TaFePtPd in I-4m2, +2% biaxial strain in the (001) plane / rVV10+SOC / density of states N(E) averaged over approximately EF ± 0.2 eV: 1.125 states/eV per atom / maximum local spin moment: 2.010 Bohr magnetons / maximum absolute local orbital moment: 0.086 Bohr magnetons
Zr2ZnSi in P4/mmm, no. 123 / DFT (PBEsol) / density of states N(E) averaged over approximately EF ± 0.2 eV: 0.777 states/eV per atom / mean Fermi speed: 4.102 10⁵ m/s / c11: 160.0 GPa / c12: 102.7 GPa / c13: 92.77 GPa / c33: 168.4 GPa
MoPdGe in P-62m, no. 189 / DFT-LDA / density of states N(E) averaged over approximately EF ± 0.2 eV: 0.846 states/eV per atom
Nb2Co3Cu in R-3m / LDA (VWN) / density of states N(E) averaged over approximately EF ± 0.2 eV: 1.346 states/eV per atom
NbRu2Ni in P4/mmm, no. 123 / r2SCAN meta-GGA / density of states N(E) averaged over approximately EF ± 0.2 eV: 0.798 states/eV per atom / mean Fermi speed: 4.427 10⁵ m/s
Ti3Zn in I4/mmm, no. 139 / WC / density of states N(E) averaged over approximately EF ± 0.2 eV: 0.948 states/eV per atom / mean Fermi speed: 2.102 10⁵ m/s
Mg3ZrIr4 in P4/mmm, no. 123, on the lattice of Mg3TaIr4 / HSE06 hybrid DFT / density of states N(E) averaged over approximately EF ± 0.2 eV: 0.245 states/eV per atom
In5N3P2 in R-3m / DFT-LDA (remark: doubtful) / density of states N(E) averaged over approximately EF ± 0.2 eV: 0.236 states/eV per atom
Al4Se3O2 in C2/m / DFT-LDA / density of states N(E) averaged over approximately EF ± 0.2 eV: 0.205 states/eV per atom
RhCu2Al in F-43m / LDA+SOC / density of states N(E) averaged over approximately EF ± 0.2 eV: 0.428 states/eV per atom / mean Fermi speed: 6.466 10⁵ m/s
Lu2AsBi in R-3m, no. 166 / revTPSS / density of states N(E) averaged over approximately EF ± 0.2 eV: 0.221 states/eV per atom / mean Fermi speed: 7.219 10⁵ m/s
Sc2TiB6 in P6/mmm / r2SCAN meta-GGA / density of states N(E) averaged over approximately EF ± 0.2 eV: 0.258 states/eV per atom / modulus of rigidity (Hill average): 223.2 GPa / E_VRH: 497.0 GPa / c11: 563.1 GPa / c12: 47.47 GPa / c13: 77.62 GPa
Ti2SnS5Se in P3m1, no. 156 / rVV10 / density of states N(E) averaged over approximately EF ± 0.2 eV: 0.151 states/eV per atom / modulus of rigidity (Hill average): 23.09 GPa / E_VRH: 58.00 GPa / c11: 126.6 GPa / c12: 31.28 GPa / c13: 14.20 GPa
Cd3Pt4Zn in I4/mmm / SCAN+rVV10 / density of states N(E) averaged over approximately EF ± 0.2 eV: 0.247 states/eV per atom
Pb2Hg2S3Se in R-3m / WC / density of states N(E) averaged over approximately EF ± 0.2 eV: 0.103 states/eV per atom
tetragonal TiIr / MS2 / density of states N(E) averaged over approximately EF ± 0.2 eV: 0.847 states/eV per atom / mean Fermi speed: 4.575 10⁵ m/s
TaAl5 in Cm, no. 8 / DFT (PBEsol) / density of states N(E) averaged over approximately EF ± 0.2 eV: 0.370 states/eV per atom / ħω_p (directional average): 5.676 eV / direction-averaged ρλ: 11.99 10⁻¹⁶ Ω m²
Cu3AsS4 in P-43m, no. 215, +1% biaxial strain in the (111) plane / r2SCAN meta-GGA / density of states N(E) averaged over approximately EF ± 0.2 eV: 0.295 states/eV per atom / E_strained − E_unstrained: 1.752 meV/atom / mean in-plane stress (negative in compression): 1.434 GPa
CuGeP2 in I-42d, no. 122, -1% biaxial strain in the (001) plane / HSE06 hybrid DFT / density of states N(E) averaged over approximately EF ± 0.2 eV: 0.443 states/eV per atom / E_strained − E_unstrained: 0.880 meV/atom / mean in-plane stress (negative in compression): -0.726 GPa
WSeTe in P-3m1, no. 164 / DFT (PBEsol) / density of states N(E) averaged over approximately EF ± 0.2 eV: 0.418 states/eV per atom
MoCu2Ni in P4/mmm, on the lattice of MoRu2Ni / SOGGA / density of states N(E) averaged over approximately EF ± 0.2 eV: 1.147 states/eV per atom / mean Fermi speed: 2.194 10⁵ m/s / near-EF spin polarization: -31.04 % / maximum local spin moment: 1.160 Bohr magnetons
beta-MoGe2 in I4/mmm, +3% shear strain between [001] and [100] / r²SCAN+D3(BJ)-ATM / density of states N(E) averaged over approximately EF ± 0.2 eV: 0.157 states/eV per atom / mean Fermi speed: 4.333 10⁵ m/s / E_strained − E_unstrained: 7.007 meV/atom / σ_shear: 4.999 GPa
AlBNP in Pmm2, +1.2% uniaxial strain along [001] / optB86b-vdW / density of states N(E) averaged over approximately EF ± 0.2 eV: 0.173 states/eV per atom / mean Fermi speed: 8.086 10⁵ m/s
AuMg2GaO4 in I-42m, no. 121, on the lattice of AgMg2GaO4 / DFT-LDA / density of states N(E) averaged over approximately EF ± 0.2 eV: 0.145 states/eV per atom